Crystal; System; Theory; Remark; Result
wurtzite GaN with Er on 41.7% of the cation sites; stress-free, one quasi-random Ga28Er20N48 cell, single domain; HSE06; the same calculation in r2SCAN+rVV10 missed its lab check; "d33 19.8 pm/V; d31 -8.3 pm/V; d15 -4.5 pm/V; d33,f with in-plane substrate clamping, along c 9.72 pm/V"
polar orthorhombic (Pca21) Hf₀.₅Zr₀.₅O₂ with Ca on 3.12% of the cation sites and compensating vacancies on 1.56% of the O sites; stress-free, one Zr₁₆Hf₁₅CaO₆₃ SQS, monodomain, 1 = long axis, 3 = polarization direction with fluorite as the nonpolar reference; r²SCAN+rVV10; not checked against measurements; "d33 -2.2 pm/V; d31 -1.6 pm/V; d32 -2.9 pm/V; d15 -2.2 pm/V; d24 7.3 pm/V; d33,f with in-plane substrate clamping, along c -3.60 pm/V"
yttrium- and gadolinium-doped Pca2_1 HfO₂ with the two dopants on 6.25% and 6.25% of the cation sites respectively and 3.12% of the O sites vacant for charge compensation; stress-free, one Hf₂₈Y₂Gd₂O₆₂ SQS, monodomain, 1 = long axis, 3 = polarization direction with fluorite as the nonpolar reference; r²SCAN; not checked against measurements; "d33 -0.9 pm/V; d31 -1.0 pm/V; d32 -2.2 pm/V; d15 0.4 pm/V; d24 7.8 pm/V; d33,f with in-plane substrate clamping, along c -1.99 pm/V"
polar orthorhombic (Pca21) Hf0.5Zr0.5O2 with Ga on 6.25% of the cation sites and compensating vacancies on 1.56% of the O sites; stress-free, one quasi-random Hf15Zr15Ga2O63 cell, single domain, axis 1 the long one and 3 along the polarization as counted from fluorite; PBEsol; not checked against measurements; "d33 -1.4 pm/V; d31 -2.8 pm/V; d32 -2.8 pm/V; d15 -3.7 pm/V; d24 13.5 pm/V; d33,f with in-plane substrate clamping, along c -3.17 pm/V"
w-Zn₀.₆₇Mg₀.₃₃O containing uncompensated V_O at 2.08% of the O sites; stress-free, Zn₃₂Mg₁₆O₄₇ SQS supercell, one configuration, monodomain; HSE06; the same calculation in r2SCAN+rVV10 missed its lab check; "d33 12.0 pm/V; d31 -5.4 pm/V; d15 -8.2 pm/V; d33,f with in-plane substrate clamping, along c 6.59 pm/V"
wz-GaN with a cation-site Er concentration of 4.17%; stress-free, Ga₄₆Er₂N₄₈ SQS supercell, one configuration, monodomain; r²SCAN; the same calculation in r2SCAN+rVV10 missed its lab check; "d33 3.1 pm/V; d31 -1.6 pm/V; d15 -3.2 pm/V; d33,f with in-plane substrate clamping, along c 2.25 pm/V"
wurtzite AlN co-doped with Zn (16.7% of cation sites) and Si (16.7% of cation sites); stress-free, Al₃₂Zn₈Si₈N₄₈ SQS supercell, one configuration, monodomain; PBEsol; the same calculation in r2SCAN+rVV10 missed its lab check; "d33 4.7 pm/V; d31 -2.1 pm/V; d15 -3.4 pm/V; d33,f with in-plane substrate clamping, along c 3.48 pm/V"
wurtzite AlN co-doped with Mg (8.33% of cation sites) and Ge (8.33% of cation sites); stress-free, Al₄₀Mg₄Ge₄N₄₈ SQS supercell, one configuration, monodomain; HSE06; the same calculation in r2SCAN+rVV10 missed its lab check; "d33 5.4 pm/V; d31 -2.2 pm/V; d15 -2.9 pm/V; d33,f with in-plane substrate clamping, along c 4.13 pm/V"
wurtzite AlN with Be on 25% of the cation sites and Ti on 25% of the cation sites; stress-free, one quasi-random Al24Be12Ti12N48 cell, single domain; PBEsol; "the same calculation in r2SCAN+rVV10 missed its lab check; linear only in small strains"; "d33 31.5 pm/V; d31 -9.8 pm/V; d15 -0.4 pm/V; d33,f with in-plane substrate clamping, along c 17.95 pm/V"
wurtzite AlN with In on 4.17% of the cation sites; stress-free, one quasi-random Al46In2N48 cell, single domain; PBEsol; the same calculation in r2SCAN+rVV10 missed its lab check; "d33 5.9 pm/V; d31 -2.5 pm/V; d15 -3.3 pm/V; d33,f with in-plane substrate clamping, along c 4.38 pm/V"
wurtzite AlN with Zn on 8.33% of the cation sites and V on 4.17% of the cation sites; stress-free, one quasi-random Al42Zn4V2N48 cell, single domain; r²SCAN+rVV10; this method missed its lab check; "d33 5.3 pm/V; d31 -2.2 pm/V; d15 -2.6 pm/V; d33,f with in-plane substrate clamping, along c 3.93 pm/V"
polar orthorhombic (Pca21) Hf₀.₂₅Zr₀.₇₅O₂ with Sc on 6.25% of the cation sites and compensating vacancies on 1.56% of the O sites; stress-free, one Zr₂₃Hf₇Sc₂O₆₃ SQS, monodomain, 1 = long axis, 3 = polarization direction with fluorite as the nonpolar reference; r²SCAN; not checked against measurements; "d33 -1.4 pm/V; d31 -3.2 pm/V; d32 -2.6 pm/V; d15 -3.2 pm/V; d24 8.3 pm/V; d33,f with in-plane substrate clamping, along c -3.16 pm/V"